DFT results

Ni3AlBi (space group P-6m2)
functional: DFT-PBE
DOS within ~0.2 eV of EF: 0.620 states/eV per atom

ZnPbF6 (space group P4/mmm)
functional: DFT-PBE
remark: doubtful
DOS within ~0.2 eV of EF: 0.318 states/eV per atom

Ag2CuSn (space group I-4m2)
functional: rVV10
DOS within ~0.2 eV of EF: 0.269 states/eV per atom

ordered Ge0.2Si0.8C (space group R3m), under an applied pressure of 6 GPa
functional: rev-vdW-DF2
DOS within ~0.2 eV of EF: 0.166 states/eV per atom

YPdIn (space group F-43m)
functional: DFT-PBE
DOS within ~0.2 eV of EF: 1.441 states/eV per atom
Fermi velocity averaged over the Fermi surface: 2.650 10⁵ m/s

antiperovskite ZnCNi3, under biaxial strain of +2% in the (001) plane
functional: DFT-PBE
DOS within ~0.2 eV of EF: 0.832 states/eV per atom
E(ε) − E(0): 8.929 meV per atom

Si5C2Ge3 (space group I-4m2), +2% biaxial strain in the (001) plane
functional: DFT-PBEsol
DOS within ~0.2 eV of EF: 0.113 states/eV per atom

AlSb2AsTe5 (space group P3m1)
functional: DFT (LDA)
remark: doubtful
DOS within ~0.2 eV of EF: 0.224 states/eV per atom

CaCuOS (space group Pmmm), under an applied pressure of 3 GPa
functional: DFT-PBE
remark: doubtful
DOS within ~0.2 eV of EF: 0.243 states/eV per atom

Sc4GeAlC2 (space group P-6m2), uniaxial [0001] strain of -1.5%
functional: DFT-PBE
DOS within ~0.2 eV of EF: 0.421 states/eV per atom
E(ε) − E(0): 2.575 meV per atom
stress along the uniaxial loading direction (positive for tension): -2.924 GPa

TaMoCo6 (space group P4/mmm), under an applied pressure of 10 GPa
functional: DFT (r2SCAN)
DOS within ~0.2 eV of EF: 0.794 states/eV per atom

TaNb3N4 (space group P3m1)
functional: DFT-PBEsol
DOS within ~0.2 eV of EF: 0.279 states/eV per atom

rock-salt zirconium monosulfide (space group Fm-3m)
functional: DFT-PBEsol
DOS within ~0.2 eV of EF: 0.623 states/eV per atom
Fermi velocity averaged over the Fermi surface: 8.241 10⁵ m/s
isotropic shear modulus μ (Hill approximation): 61.79 GPa
VRH Young's modulus: 162.8 GPa
C11: 355.1 GPa
C12: 45.74 GPa

Nb3NiSi4 (space group Pm)
functional: DFT-PBE
DOS within ~0.2 eV of EF: 0.496 states/eV per atom

Ti2CrSi6 (space group C222)
functional: DFT-PBEsol
DOS within ~0.2 eV of EF: 0.357 states/eV per atom

Cs2TeBrF6 (space group Fm-3m), same cell size and shape as Cs2SeBrF6
functional: DFT-PBEsol
DOS within ~0.2 eV of EF: 0.360 states/eV per atom

TiGeSi (space group F222)
functional: DFT-PBE
DOS within ~0.2 eV of EF: 0.364 states/eV per atom

GdPd2P2 (space group I4/mmm), same cell size and shape as CaPd2P2
functional: DFT-PBE
DOS within ~0.2 eV of EF: 0.367 states/eV per atom
spin polarization near the Fermi level: -17.44 %
largest local magnetic moment (spin contribution): 6.898 μ_B

Ti3Co3GeSi2 (space group P-6), uniaxial [1-100] strain of -1.2%
functional: DFT-PBEsol
DOS within ~0.2 eV of EF: 0.711 states/eV per atom

gamma titanium monoaluminide
functional: DFT-PBE
DOS within ~0.2 eV of EF: 0.908 states/eV per atom
Fermi velocity averaged over the Fermi surface: 3.694 10⁵ m/s
isotropic shear modulus μ (Hill approximation): 68.55 GPa
VRH Young's modulus: 171.2 GPa
C11: 194.8 GPa
C12: 63.42 GPa
experiment: TiAl (L1_0, P4/mmm): Young's modulus 173 GPa (298 K); TiAl (γ, P4/mmm): shear modulus 75.7 GPa (298 K)

Ta4VC5 (space group R-3m), +2% biaxial strain in the (0001) plane, other dimensions held
functional: optB88-vdW
DOS within ~0.2 eV of EF: 0.419 states/eV per atom

Ta2CS2, sheet
functional: DFT-PBE
DOS within ~0.2 eV of EF: 0.275 states/eV per atom
average in-plane Young's modulus Y2D: 213.9 N/m

CuBiTe2 (space group R3m)
functional: DFT-PBEsol
DOS within ~0.2 eV of EF: 0.392 states/eV per atom
Fermi velocity averaged over the Fermi surface: 4.250 10⁵ m/s

Sc2AlP3 (space group P-6m2), on the lattice of Sc2AlAs3
functional: DFT-PBEsol
DOS within ~0.2 eV of EF: 0.188 states/eV per atom

HfCoSi (space group F-43m), (110)-plane biaxial strain: -2.25%, cell clamped out of plane
functional: DFT-PBEsol
DOS within ~0.2 eV of EF: 1.471 states/eV per atom
Fermi velocity averaged over the Fermi surface: 1.692 10⁵ m/s
spin polarization near the Fermi level: -20.64 %
largest local magnetic moment (spin contribution): 0.378 μ_B
E(ε) − E(0): 19.45 meV per atom
average in-plane stress (σxx + σyy)/2 (tensile > 0): -9.169 GPa

simple cubic elemental antimony
functional: r2SCAN+rVV10
remark: doubtful
DOS within ~0.2 eV of EF: 0.469 states/eV per atom

Mo4Re (space group C2/m), +1% biaxial strain in the (001) plane, other dimensions held
functional: DFT-PBEsol
DOS within ~0.2 eV of EF: 0.839 states/eV per atom
average in-plane stress (σxx + σyy)/2 (tensile > 0): 6.414 GPa

PbWS3Se (space group P3m1)
functional: DFT-PBEsol
DOS within ~0.2 eV of EF: 0.658 states/eV per atom

WHfS3Te (space group P3m1), under an applied pressure of 1.5 GPa
functional: r2SCAN+D3(BJ)
DOS within ~0.2 eV of EF: 0.384 states/eV per atom

Pb2NbTiO6 (space group P4/mmm)
functional: DFT-PBE
remark: doubtful: the k-mesh, or the interpolation on it, may be too coarse
DOS within ~0.2 eV of EF: 0.230 states/eV per atom

zeta′-Au5Sn
functional: SCAN
DOS within ~0.2 eV of EF: 0.279 states/eV per atom

RuWCN (space group Pmn21)
functional: revPBE
DOS within ~0.2 eV of EF: 0.401 states/eV per atom